{"compound": "amorphous InGaZnO4 quenched at 270 K/ps", "system": "O atom (of a hydroxyl; neighbours Zn at 1.97 Å (which has 5 O), In at 2.13 Å (6 O); H at 0.984 Å; 0.98 Å from the defect) at interstitial H (charge +1; as a hydroxyl; nearest metals Zn at 2.3 Å, In at 2.6 Å, Ga at 2.6 Å, Zn at 2.7 Å and In at 3.0 Å)", "method": "r2SCAN with half a core hole", "remark": "such values missed their lab check; a learned potential made the glass", "shift in the O K-edge absorption threshold with respect to the same atom without the defect [eV]": 1.48, "O K-edge XAS spectral centroid relative to that of the same atom in the absence of the defect [eV]": 1.48}